Simulation summary

Within DFT (PBEsol), KNaLi2Te2 (Pmma) (1/1 superlattice) is found to have a mean distance from Na to its 9 nearest neighbours of 3.412 Å.